Calculated properties

Q: What does HSE06 give for IrAg7 (space group Fm-3m) (+1.5% biaxial strain in the (001) plane)?
A: The DOS near EF (about ±0.2 eV) is 0.304 states/eV per atom, the energy relative to the unstrained structure is 1.877 meV atom⁻¹ and the mean biaxial stress (tension positive) is 1.182 GPa.

Q: What does OFR2 give for Mg6AgGa (space group I4/mmm)?
A: The DOS near EF (about ±0.2 eV) is 0.338 states/eV per atom.

Q: What does LDA give for V5Al (space group Cmmm)?
A: The DOS near EF (about ±0.2 eV) is 0.960 states/eV per atom.

Q: What does PBEsol give for CuAg3 (space group Pm-3m)?
A: The DOS near EF (about ±0.2 eV) is 0.266 states/eV per atom, the G_Hill is 39.12 GPa, the Young's modulus (Voigt–Reuss–Hill average) is 106.5 GPa, the elastic stiffness coefficient c11 is 156.0 GPa, the elastic stiffness coefficient c12 is 114.4 GPa and the elastic stiffness coefficient c44 is 59.62 GPa.

Task: estimate the TPSS result for SrAu2Ge2 (space group I4/mmm).
Answer: DOS near EF (about ±0.2 eV) 0.460 states/eV per atom

Q: What does r2SCAN+rVV10 give for Nb6InSn (space group Pm-3) (ε = +2% along [001], all other strain components zero)?
A: The DOS near EF (about ±0.2 eV) is 1.381 states/eV per atom, the energy relative to the unstrained structure is 4.290 meV atom⁻¹ and the uniaxial stress (tension positive) is 3.989 GPa.

Task: estimate the LDA (VWN) result for VNb (space group Cmmm) (lattice parameters set to TaNb values).
Answer: DOS near EF (about ±0.2 eV) 2.006 states/eV per atom and ⟨vF⟩ 3.499 10⁵ m/s

Task: estimate the HSE06 result for RuB (space group P-6m2) (+1.2% equibiaxial strain in (11-20)).
Answer: DOS near EF (about ±0.2 eV) 0.203 states/eV per atom, ⟨vF⟩ 8.678 10⁵ m/s, energy relative to the unstrained structure 6.592 meV atom⁻¹ and mean biaxial stress (tension positive) 8.844 GPa

Q: What does WC give for Zr5Mo (space group C2/m) (+2.4% biaxial strain in the (001) plane)?
A: The DOS near EF (about ±0.2 eV) is 1.403 states/eV per atom.

Q: What does PBEsol give for RuCu2 (space group I4/mmm)?
A: The DOS near EF (about ±0.2 eV) is 0.802 states/eV per atom, the ⟨vF⟩ is 4.219 10⁵ m/s, the free-carrier plasma energy averaged over all directions is 6.533 eV, the in-plane Drude plasma frequency is 7.491 eV, the unscreened plasma frequency along c is 3.977 eV and the (ρλ)_avg over directions is 6.305 10⁻¹⁶ Ω m².

Task: estimate the LDA result for Sn2GeSi5 (space group P3m1).
Answer: DOS near EF (about ±0.2 eV) 0.102 states/eV per atom

Q: What does LDA give for WNb4 (space group C2/m)?
A: The DOS near EF (about ±0.2 eV) is 1.206 states/eV per atom.

Task: estimate the PBEsol result for TiNbMoPt (space group F-43m).
Answer: DOS near EF (about ±0.2 eV) 0.948 states/eV per atom, ⟨vF⟩ 3.337 10⁵ m/s, G_Hill 81.43 GPa, Young's modulus (Voigt–Reuss–Hill average) 217.8 GPa, elastic stiffness coefficient c11 320.4 GPa and elastic stiffness coefficient c12 175.1 GPa

Q: What does PBEsol give for PtZn2Cu (space group Cmmm)?
A: The DOS near EF (about ±0.2 eV) is 0.300 states/eV per atom, the ⟨vF⟩ is 8.217 10⁵ m/s, the G_Hill is 57.79 GPa, the Young's modulus (Voigt–Reuss–Hill average) is 155.7 GPa, the free-carrier plasma energy averaged over all directions is 6.906 eV and the (ρλ)_avg over directions is 10.25 10⁻¹⁶ Ω m².

Task: estimate the r2SCAN result for CdCoNiPb (space group F-43m).
Answer: DOS near EF (about ±0.2 eV) 0.385 states/eV per atom, ⟨vF⟩ 5.962 10⁵ m/s, spin polarisation near the Fermi level -22.15 % and largest on-site spin moment 1.641 μB

Q: What does PBEsol+SOC give for YNi3Mn2 (space group P6/mmm)?
A: The DOS near EF (about ±0.2 eV) is 0.779 states/eV per atom, the largest on-site spin moment is 3.233 μB and the largest magnitude of the atomic orbital moment μL is 0.029 μB.

Task: estimate the PBEsol result for MnRuNiAl (space group F-43m) (+2.25% uniaxial strain along [001], other dimensions held).
Answer: DOS near EF (about ±0.2 eV) 0.669 states/eV per atom, ⟨vF⟩ 1.552 10⁵ m/s, spin polarisation near the Fermi level 73.42 %, largest on-site spin moment 3.147 μB, energy relative to the unstrained structure 5.358 meV atom⁻¹ and uniaxial stress (tension positive) 5.976 GPa

Q: What does HSE12 give for Ta6CN2 (space group P312)?
A: The DOS near EF (about ±0.2 eV) is 0.223 states/eV per atom, the G_Hill is 175.2 GPa, the Young's modulus (Voigt–Reuss–Hill average) is 442.3 GPa, the elastic stiffness coefficient c11 is 535.0 GPa, the elastic stiffness coefficient c12 is 191.5 GPa and the elastic stiffness coefficient c13 is 194.6 GPa.

Task: estimate the PBEsol result for CaGa3 (space group Pm-3m).
Answer: DOS near EF (about ±0.2 eV) 0.398 states/eV per atom, ⟨vF⟩ 9.704 10⁵ m/s, G_Hill 38.15 GPa, Young's modulus (Voigt–Reuss–Hill average) 91.69 GPa, elastic stiffness coefficient c11 95.16 GPa and elastic stiffness coefficient c12 29.26 GPa

Q: What does AM05 give for RuNi3 (space group I4/mmm)?
A: The DOS near EF (about ±0.2 eV) is 1.557 states/eV per atom and the ⟨vF⟩ is 2.116 10⁵ m/s.

Task: estimate the LDA result for hexagonal MoP (uniaxial [1-100] strain of +0.8%).
Answer: DOS near EF (about ±0.2 eV) 0.417 states/eV per atom, ⟨vF⟩ 5.917 10⁵ m/s, energy relative to the unstrained structure 0.877 meV atom⁻¹ and uniaxial stress (tension positive) 2.403 GPa

Q: What does SG4 give for CaAuNiGe2 (space group I-4m2)?
A: The DOS near EF (about ±0.2 eV) is 0.548 states/eV per atom.

Q: What does PBEsol give for Zr2Ni2GeSi (space group P4mm)?
A: The DOS near EF (about ±0.2 eV) is 0.552 states/eV per atom, the G_Hill is 90.17 GPa, the Young's modulus (Voigt–Reuss–Hill average) is 228.7 GPa, the elastic stiffness coefficient c11 is 259.7 GPa, the elastic stiffness coefficient c12 is 98.33 GPa and the elastic stiffness coefficient c13 is 116.8 GPa.

Q: What does rVV10 give for TaW3Ru2 (space group Cmmm) (lattice parameters set to TaW3Ag2 values)?
A: The DOS near EF (about ±0.2 eV) is 1.306 states/eV per atom.